Formula; Symmetry; Case; Functional; Remark; HSE06+MBD-FI exfoliation energy [meV/Å²]
1T'-MoTe₂; -; scheme: MBD-FI, parts: layers; HSE06+MBD-FI (on r2SCAN+D4's structures); -; 20.6
LiHCO₃; P-1, no. 2; scheme: MBD-FI, parts: layers; HSE06+MBD-FI (on r2SCAN+rVV10's structures); unreliable with an alkali metal; 69.8
Al₄Cd₂Cr₃Te₁₂; C2/m, no. 12; scheme: MBD-FI, parts: layers; HSE06+MBD-FI (on r2SCAN+rVV10's structures); -; 11.7
1T-SiTe₂; P-3m1, no. 164; scheme: MBD-FI, parts: layers; HSE06+MBD-FI (on r2SCAN+rVV10's structures); -; 15.5
3R-NbS2; R3m; scheme: MBD-FI, parts: layers; HSE06+MBD-FI; -; 23.4
Cl₂Co₃O₁₀Si₄; C2/m, no. 12; scheme: MBD-FI, parts: layers; HSE06+MBD-FI (on r2SCAN+U+rVV10's structures, with its gain from restacking); -; 11.0
PdTe₂V; Pmna, no. 53; scheme: MBD-FI, parts: layers; HSE06+MBD-FI (on r2SCAN+rVV10's structures); -; 27.6
GaO; P6₃/mmc, no. 194; scheme: MBD-FI, parts: layers; HSE06+MBD-FI; -; 24.8